Calculated properties

formula	space group	case	method	result
Sn2HfTiO6	I4mm	cell parameters taken from Pb2HfTiO6	PBEsol	lowest zone-center optical phonon frequency (negative if imaginary) -92.39 cm-1; average high-frequency dielectric constant 7.149; directionally averaged long-wavelength refractive index 2.674
scandium trichloride	R-3	+1.5% (0001) biaxial strain	PET-OMat-S+D3(BJ) (machine-learned potential)	lowest zone-center optical phonon frequency (negative if imaginary) 77.71 cm-1
lutetium scandium oxide	I4/mcm	cell parameters taken from BiScO3	MACE-MPA-0 (machine-learned potential)	lowest zone-center optical phonon frequency (negative if imaginary) -259.3 cm-1
TeSe3	P4/mmm	uniaxial [001] strain of +1.6%, laterally clamped	PET-OMAD-S (machine-learned potential)	lowest zone-center optical phonon frequency (negative if imaginary) 60.69 cm-1
GaAl2	I4/mmm	at a pressure of 5 GPa	PBE	lowest zone-center optical phonon frequency (negative if imaginary) 102.5 cm-1
CaHfSb2S2	P4mm	-	PET-MAD-S 1.6 (machine-learned potential)	lowest zone-center optical phonon frequency (negative if imaginary) -73.34 cm-1
InAlPSb	Pmm2	-	PET-OMAD-S+D3(BJ) (machine-learned potential)	lowest zone-center optical phonon frequency (negative if imaginary) 55.69 cm-1
alpha-elemental tin	-	(001) plane strained biaxially by +1.5%, remaining dimensions unchanged	PET-OMat-S (machine-learned potential)	lowest zone-center optical phonon frequency (negative if imaginary) 170.3 cm-1
Ca4BiNbS8	C2/m	-	PET-MAD-S 1.6 (machine-learned potential)	lowest zone-center optical phonon frequency (negative if imaginary) -181.9 cm-1
boron monoarsenide	-	2D sheet	RPBE	lowest zone-center optical phonon frequency (negative if imaginary) 166.6 cm-1
rock-salt PbTe	Fm-3m	-1.5% biaxial strain in the (110) plane	PBE	lowest zone-center optical phonon frequency (negative if imaginary) 22.85 cm-1
zirconium(IV) oxide	P42/nmc	at a pressure of 7.5 GPa	PBE	lowest zone-center optical phonon frequency (negative if imaginary) 138.0 cm-1